Compound & Space group & System & Functional & Remark & Specific surface energy [J m-2] \\
\hline
yttrium platinum silicide Y$_2$PtSi & P2$_1$/m, monoclinic & (001) surface plane, film 21.9 angstroms in thickness & r2SCAN+SOC & doubtful: it includes the strain energy of another functional's geometry & 1.31 \\
orthorhombic NiGe & Pnma & (010) surface, 5.1 Å film & DFT-r2SCAN & - & 1.55 \\
Ge2Si5C & Cm & (010) surface, 9.2 Å film & r2SCAN+D3(BJ)+SOC & doubtful: it includes the strain energy of another functional's geometry & 1.12 \\
Hf$_6$Si$_2$P (10$\bar{1}$0) surface & P$\bar{6}$2m, hexagonal & film 6.2 angstroms in thickness & DFT-HSE06 & doubtful: it includes the strain energy of another functional's geometry & 2.40 \\